formula, space group, functional, result
CsFeVF6, Imma, r²SCAN+U, average QTAIM charge of Cs 0.95 e; average QTAIM charge of Fe 1.62 e; average QTAIM charge of V 2.12 e; average QTAIM charge of F -0.78 e
Fe₂Co₃Ni₂, "C2/m, no. 12", DFT (r2SCAN), average QTAIM charge of Fe 0.33 e; average QTAIM charge of Co -0.04 e; average QTAIM charge of Ni -0.27 e
SrIn4Ga, Cmcm, DFT (r2SCAN), average QTAIM charge of Sr 1.34 e; average QTAIM charge of In -0.22 e; average QTAIM charge of Ga -0.48 e
LiTl₂PaSe₄, "P2/m, no. 10", r²SCAN+rVV10, average QTAIM charge of Li 0.90 e; average QTAIM charge of Tl 0.55 e; average QTAIM charge of Pa 2.13 e; average QTAIM charge of Se -1.04 e
LaAu5Ga3, Cmcm, DFT (r2SCAN), average QTAIM charge of La 1.74 e; average QTAIM charge of Au -0.72 e; average QTAIM charge of Ga 0.62 e
Fr₄CrPo₄, "I4̄2m, no. 121", r²SCAN+rVV10, average QTAIM charge of Fr 0.74 e; average QTAIM charge of Cr 0.86 e; average QTAIM charge of Po -0.96 e
TlCr(SO4)2, P-3, r²SCAN+U, average QTAIM charge of Tl 0.89 e; average QTAIM charge of Cr 2.02 e; average QTAIM charge of S 4.10 e; average QTAIM charge of O -1.39 e
Cs2KZnF6, Fm-3m, DFT (r2SCAN), average QTAIM charge of Cs 0.92 e; average QTAIM charge of K 0.89 e; average QTAIM charge of Zn 1.70 e; average QTAIM charge of F -0.74 e
Fe₂Ta₂O₇, "C2/m, no. 12", r²SCAN+U, average QTAIM charge of Fe 1.53 e; average QTAIM charge of Ta 2.92 e; average QTAIM charge of O -1.27 e
Rb₂InSb₂, "C2/m, no. 12", r²SCAN+rVV10, average QTAIM charge of Rb 0.73 e; average QTAIM charge of In 0.32 e; average QTAIM charge of Sb -0.89 e
HfMnRu2, P4/mmm, DFT (r2SCAN), average QTAIM charge of Hf 1.59 e; average QTAIM charge of Mn 0.62 e; average QTAIM charge of Ru -1.11 e
Ca4Mg3Au, P4/mmm, DFT (r2SCAN), average QTAIM charge of Ca 1.24 e; average QTAIM charge of Mg -1.05 e; average QTAIM charge of Au -1.80 e
CeAcPa₂O₈, "I4̄m2, no. 119", DFT (r2SCAN), average QTAIM charge of Ce 2.20 e; average QTAIM charge of Ac 2.28 e; average QTAIM charge of Pa 2.95 e; average QTAIM charge of O -1.30 e
V₅Sb(PO₄)₆, "P1, no. 1", r²SCAN+U, average QTAIM charge of V 2.06 e; average QTAIM charge of Sb 2.12 e; average QTAIM charge of P 3.89 e; average QTAIM charge of O -1.49 e
BaErAgS₃, "C2/m, no. 12", DFT (r2SCAN), average QTAIM charge of Ag 0.38 e; average QTAIM charge of Ba 1.47 e; average QTAIM charge of Er 1.99 e; average QTAIM charge of S -1.28 e
SrAsF5, Pbcm, DFT (r2SCAN), average QTAIM charge of Sr 1.76 e; average QTAIM charge of As 2.06 e; average QTAIM charge of F -0.76 e
ZrPdIn, P-62m, DFT (r2SCAN), average QTAIM charge of Zr 1.59 e; average QTAIM charge of Pd -1.45 e; average QTAIM charge of In -0.13 e
Sr₆La₂Al₅Ta₃O₂₄, "R3̄m, no. 166", DFT (r2SCAN), average QTAIM charge of Sr 1.62 e; average QTAIM charge of La 2.15 e; average QTAIM charge of Al 2.60 e; average QTAIM charge of Ta 2.98 e; average QTAIM charge of O -1.50 e
GdSCl, "P2₁/c, no. 14", r²SCAN+rVV10, average QTAIM charge of Gd 2.00 e; average QTAIM charge of S -1.24 e; average QTAIM charge of Cl -0.75 e
Ni₂CuZn₉, "P1̄, no. 2", DFT (r2SCAN), average QTAIM charge of Ni -0.30 e; average QTAIM charge of Cu -0.20 e; average QTAIM charge of Zn 0.09 e
CuAl2-type Ta₂Ni, -, DFT (r2SCAN), average QTAIM charge of Ta 0.64 e; average QTAIM charge of Ni -1.29 e
Sr₂La₃NpN₆, "C2/m, no. 12", DFT (r2SCAN), average QTAIM charge of Sr 1.45 e; average QTAIM charge of La 1.76 e; average QTAIM charge of Np 2.17 e; average QTAIM charge of N -1.73 e
La₃Nb₂N₆, "I4/mmm, no. 139", DFT (r2SCAN), average QTAIM charge of La 1.88 e; average QTAIM charge of Nb 2.19 e; average QTAIM charge of N -1.67 e
La3Ag6In5, Immm, DFT (r2SCAN), average QTAIM charge of La 1.48 e; average QTAIM charge of Ag -0.57 e; average QTAIM charge of In -0.21 e